{"compound": "free-standing ZrO2 slab (parent phase: non-polar orthorhombic Pbcn, orientation: (110), cation layers: 6)", "system": "orientation given in the axes of a 5.0 × 5.6 × 5.2 Å cell, both faces clean, constrained to its original symmetry", "method": "r2SCAN+rVV10", "remark": "not checked against measurements; the Pbcn crystal isn't quite a minimum; keeps its phase only while its symmetry is held", "ECoN in cation layer 1 from the surface (mean of both sides)": 5.3, "ECoN in cation layer 2 from the surface (mean of both sides)": 5.8, "ECoN in cation layer 3 from the surface (mean of both sides)": 5.8}
{"compound": "12-cation-layer free-standing (100) slab of α-PbO2-structured GeO2 (Pbcn)", "system": "Miller indices referred to a 4.3 × 5.3 × 4.8 Å cell, clean surface", "method": "r2SCAN+rVV10", "remark": "not checked against measurements", "ECoN in cation layer 1 from the surface (mean of both sides)": 4.8, "ECoN in cation layer 2 from the surface (mean of both sides)": 5.9, "ECoN in cation layer 3 from the surface (mean of both sides)": 6.0, "ECoN in cation layer 4 from the surface (mean of both sides)": 6.0, "ECoN in cation layer 5 from the surface (mean of both sides)": 6.0, "ECoN in cation layer 6 from the surface (mean of both sides)": 6.0}
{"compound": "6-cation-layer (01-11) free-standing slab of La2O3 in the hexagonal P-3m1 phase", "system": "(2×1) cell, each of the two faces with 2 × O adsorbed as peroxide per 55 Å² cell, indexed on a 3.9 × 3.9 × 6.1 Å cell", "method": "r2SCAN+rVV10", "remark": "not checked against measurements", "ECoN in cation layer 1 from the surface (mean of both sides)": 5.6, "ECoN in cation layer 2 from the surface (mean of both sides)": 6.1, "ECoN in cation layer 3 from the surface (mean of both sides)": 6.0}
{"compound": "a free-standing (111) film of 5 cation layers cut from non-polar orthorhombic (Pbcn) HfO2", "system": "indexed on a 4.9 × 5.7 × 5.2 Å cell, at -3% biaxial strain, bare", "method": "r2SCAN+rVV10", "remark": "not checked against measurements; it may have no barrier to the lower form; only metastable", "effective coordination number in cation layer 1, counted from the surface with the higher vacuum level": 5.2, "effective coordination number in cation layer 2, counted from the surface with the higher vacuum level": 5.9, "effective coordination number in cation layer 3, counted from the surface with the higher vacuum level": 6.2, "effective coordination number in cation layer 4, counted from the surface with the higher vacuum level": 6.4, "effective coordination number in cation layer 5, counted from the surface with the higher vacuum level": 5.4}